Calculated properties

formula & symmetry & functional & energy separation between the two highest valence bands [eV] \\
\hline
C7H3AgN2O2S & P21/c & r2SCAN+rVV10 & 0.00 \\